* monoclinic zirconium oxide, complex formed by a substitutional titanium impurity at the zirconium site and a substitutional fluorine impurity at the oxygen site, charge 0, spin 1/2, on the O site with 3 Zr at a mean 2.09 Å, about C1 symmetry, nucleus: O with 2 Zr at 2.05 to 2.06 Å and 1 Ti at 2.08 Å, 2.08 Å from the atom with the most spin: r²SCAN on HSE06 geometries (remark: in a test radical the isotropic part was over 25% off the all-electron value) isotropic ¹⁷O HFCC 2.47 MHz, ¹⁷O anisotropic hfi parameter (A∥ − a)/2 -0.88 MHz
* monoclinic HfO2 in P21/c, Rh on Hf's site, charge +1, spin 1, about C1 symmetry, nucleus: O with 1 Rh at 1.90 Å and 2 Hf at 2.12 Å, 1.9 Å from the atom with the most spin: HSE06 hybrid DFT isotropic ¹⁷O HFCC -6.71 MHz, ¹⁷O anisotropic hfi parameter (A∥ − a)/2 -10.5 MHz, ¹⁷O quadrupolar coupling constant C_Q -6.76 MHz, η_Q 0.11, spin-up minus spin-down electron count in the atom's Voronoi cell 0.099 electrons, s-orbital spin population in the atom's PAW sphere 0.002 electrons
* ordered Hf₀.₅Zr₀.₅O₂ in Pc, monoclinic, complex formed by a substitutional yttrium impurity at the hafnium site and a substitutional tungsten impurity at the hafnium site, polar orthorhombic phase, Hf and Zr in alternate (001) planes, charge -1, spin 1, about C1 symmetry, nucleus: O with 1 W at 2.10 Å, 2 Zr at 2.17 to 2.25 Å and 1 Hf at 2.23 Å, 2.1 Å from the atom with the most spin: DD-PBE0 on HSE06 geometries isotropic ¹⁷O HFCC 1.26 MHz, ¹⁷O anisotropic hfi parameter (A∥ − a)/2 1.94 MHz, ¹⁷O quadrupolar coupling constant C_Q 1.54 MHz, spin-up minus spin-down electron count in the atom's Voronoi cell 0.062 electrons
* rutile TiO2 in P42/mnm, F on O's site next to F on O's site, charge 0, spin 1, about C2 symmetry, nucleus: O with 3 Ti at 1.86 to 2.03 Å, 2.03 Å from the atom with the most spin, mean of 2 alike: PBEsol on HSE06 geometries isotropic ¹⁷O HFCC 1.79 MHz, ¹⁷O anisotropic hfi parameter (A∥ − a)/2 -0.85 MHz, spin-up minus spin-down electron count in the atom's Voronoi cell 0.011 electrons
* periclase (magnesia), complex formed by a missing magnesium atom and a substitutional nitrogen impurity at the oxygen site, charge +1, spin 1, about Cs symmetry, nucleus: O with 6 Mg at 2.07 to 2.15 Å, 3.95 Å from the atom with the most spin, mean of 2 alike: PBEsol on HSE06 geometries isotropic ¹⁷O HFCC -0.69 MHz, ¹⁷O anisotropic hfi parameter (A∥ − a)/2 -0.50 MHz, ¹⁷O quadrupolar coupling constant C_Q 0.53 MHz, spin-up minus spin-down electron count in the atom's Voronoi cell 0.005 electrons
* α-Al2O3 in R-3c, Zn on Al's site next to Zn on Al's site, charge 0, spin 1, about Ci symmetry, nucleus: O with 3 Al at 1.83 to 1.94 Å and 1 Zn at 1.91 Å, 3.01 Å from the atom with the most spin, mean of 2 alike: DD-PBE0 on HSE06 geometries (remark: HSE06, which gave the structure, may spread the hole too far) isotropic ¹⁷O HFCC -3.08 MHz, ¹⁷O anisotropic hfi parameter (A∥ − a)/2 -2.77 MHz, ¹⁷O quadrupolar coupling constant C_Q 2.30 MHz, spin-up minus spin-down electron count in the atom's Voronoi cell 0.029 electrons
* monoclinic gallia, complex formed by a substitutional titanium impurity at the gallium site and a substitutional calcium impurity at the gallium site, charge +1, spin 1/2, on the Ga site with 6 O at a mean 2.00 Å and the Ga site with 6 O at a mean 2.00 Å, about C1 symmetry, nucleus: O with 2 Ga at 1.91 to 2.07 Å and 1 Ca at 2.30 Å, with the most spin: HSE06 hybrid DFT isotropic ¹⁷O HFCC -55.1 MHz, ¹⁷O anisotropic hfi parameter (A∥ − a)/2 -126 MHz, ¹⁷O quadrupolar coupling constant C_Q -14.1 MHz, η_Q 0.56, spin-up minus spin-down electron count in the atom's Voronoi cell 0.849 electrons, s-orbital spin population in the atom's PAW sphere 0.013 electrons
* argutite (germanium oxide), complex formed by a missing germanium atom and a substitutional antimony impurity at the germanium site, charge -2, spin 1/2, about C1 symmetry, nucleus: O with 2 Ge at 1.77 to 1.78 Å, 2.94 Å from the atom with the most spin: r²SCAN on HSE06 geometries (remark: in a test radical the isotropic part was over 25% off the all-electron value) isotropic ¹⁷O HFCC -8.91 MHz, ¹⁷O anisotropic hfi parameter (A∥ − a)/2 -5.13 MHz
* quartz (silicon dioxide) in P3₂21, trigonal, complex formed by the lithium interstitial and a substitutional tin impurity at the silicon site, charge 0, spin 1/2, about C1 symmetry, nucleus: O with 1 Si at 1.60 Å, 1 Li at 1.83 Å and 1 Sn at 2.11 Å, 2.11 Å from the atom with the most spin: HSE06 hybrid DFT isotropic ¹⁷O HFCC -130 MHz, ¹⁷O anisotropic hfi parameter (A∥ − a)/2 -26.5 MHz, spin-up minus spin-down electron count in the atom's Voronoi cell 0.165 electrons, s-orbital spin population in the atom's PAW sphere 0.015 electrons, atomic p spin population ρ_p (PAW sphere) 0.127 electrons
* bixbyite indium sesquioxide, complex formed by a substitutional nitrogen impurity at the oxygen site and a substitutional gallium impurity at the indium site, charge +2, spin 1/2, on the In site with 6 O at a mean 2.19 Å, about C1 symmetry, nucleus: O with 1 Ga at 2.05 Å and 3 In at 2.16 to 2.20 Å, 2.92 Å from the atom with the most spin: r²SCAN on HSE06 geometries (remark: in a test radical the isotropic part was over 25% off the all-electron value) isotropic ¹⁷O HFCC -9.03 MHz, ¹⁷O anisotropic hfi parameter (A∥ − a)/2 -3.95 MHz
* wurtzite ZnO in P63mc, Pd on Zn's site, charge 0, spin 1, about Cs symmetry, nucleus: O with 4 Zn at 1.97 to 1.99 Å, 5.11 Å from the atom with the most spin, mean of 3 alike: DD-PBE0 on HSE06 geometries isotropic ¹⁷O HFCC -1.12 MHz, ¹⁷O anisotropic hfi parameter (A∥ − a)/2 -0.36 MHz, ¹⁷O quadrupolar coupling constant C_Q 0.12 MHz, spin-up minus spin-down electron count in the atom's Voronoi cell 0.004 electrons
* tetragonal strontium titanium oxide, substitutional ruthenium impurity at the titanium site, charge +2, spin 1, about C1 symmetry, nucleus: O with 1 Ru at 1.86 Å, 1 Ti at 2.16 Å and 2 Sr at 2.70 to 2.74 Å, 1.86 Å from the atom with the most spin, mean of 2 alike: r²SCAN on HSE06 geometries (remark: some of the distortion may be the host's own; in a test radical the isotropic part was over 25% off the all-electron value) isotropic ¹⁷O HFCC -6.01 MHz, ¹⁷O anisotropic hfi parameter (A∥ − a)/2 -10.1 MHz